We ran r2SCAN on zinc blende ZnO with Al on 12.5% of the cation sites and compensating vacancies on 6.25% of the cation sites (stress-free, one quasi-random Zn39Al6O48 cell) and found that its cell length a is 4.522 Å. We ran PBEsol on rock salt AlN with Li on 8.33% of the cation sites and V on 8.33% of the cation sites (stress-free, one quasi-random Al40Li4V4N48 cell) (remark: not checked against measurements) and found that its cell length a is 4.059 Å. We ran LDA on wurtzite ZnS with Cd on 50% of the cation sites (stress-free, one quasi-random Zn24Cd24S48 cell) (remark: not checked against measurements) and found that its cell length a is 3.903 Å and its lattice parameter c is 6.387 Å. When layered hexagonal (held flat) Zn0.67Mg0.33O with Ca on 16.7% of the cation sites (stress-free, one quasi-random Zn24Mg16Ca8O48 cell) is calculated with LDA (remark: not checked against measurements), the cell length a is 3.491 Å and the lattice parameter c is 4.352 Å. We ran PBEsol on rock salt ZnO with Na on 4.17% of the cation sites and Ga on 4.17% of the cation sites (stress-free, one quasi-random Zn44Na2Ga2O48 cell) (remark: not checked against measurements) and found that its cell length a is 4.272 Å. We ran PBEsol on polar Pca2₁ ZrO₂ with cation-site fractions of 3.12% Ge and 3.12% Ce (cell and ions relaxed to zero stress, single Zr₃₀GeCeO₆₄ SQS cell) (remark: not checked against measurements) and found that its cell length a is 5.272 Å, its b-axis lattice constant is 5.055 Å and its lattice parameter c is 5.079 Å. When AlN, layered hexagonal, buckling suppressed by constraint, cation-site dopants Zn (8.33%) and Zr (8.33%) (+1% biaxial strain relative to the wurtzite phase's (0001) plane, one Al₄₀Zn₄Zr₄N₄₈ SQS cell) is calculated with LDA (remark: not checked against measurements), the cell length a is 3.178 Å and the lattice parameter c is 4.432 Å. We ran PBEsol on rutile-type TiO₂ with 4 Mg and 8 Sb substituted on the Ti sublattice per 12-formula-unit cell (lowest-energy config. found, stress = 0, SG P42/mnm, ideal rutile axes a ≤ b) (remark: not checked against measurements) and found that its a-axis length is 4.681 Å, its b-axis length is 4.681 Å, its c is 3.105 Å and its V per formula unit is 34.02 Å³. When AlN, layered hexagonal, buckling suppressed by constraint, cation-site dopants Ca (16.7%) and Si (16.7%) (0% biaxial strain relative to the wurtzite phase's (0001) plane, one Al₃₂Ca₈Si₈N₄₈ SQS cell) is calculated with LDA (remark: not checked against measurements), the cell length a is 3.162 Å and the lattice parameter c is 4.569 Å. When GaN, layered hexagonal, buckling suppressed by constraint, cation-site dopants Li (4.17%) and Ti (8.33%) (cell and ions relaxed to zero stress, single Ga₄₂Ti₄Li₂N₄₈ SQS cell) is calculated with LDA (remark: not checked against measurements), the cell length a is 3.297 Å and the lattice parameter c is 4.595 Å. We ran LDA on (Na, In)-codoped ZnO in the rocksalt structure (25% and 25% of cation sites, respectively) (cell and ions relaxed to zero stress, single Zn₂₄Na₁₂In₁₂O₄₈ SQS cell) (remark: not checked against measurements) and found that its cell length a is 4.393 Å. We ran r²SCAN+rVV10 on magnesium and tungsten co-doped zinc blende GaN, 6.25 at.% Mg and 2.08 at.% W on the cation sublattice (cell and ions relaxed to zero stress, single Ga₄₄Mg₃WN₄₈ SQS cell) (remark: not checked against measurements) and found that its cell length a is 4.509 Å.